Calculated properties

Li4PoTe (space group No. 123) by r2SCAN+rVV10 => energy of mixing from Li2Po and Li2Te in the Fm-3m structure 1.694 meV/atom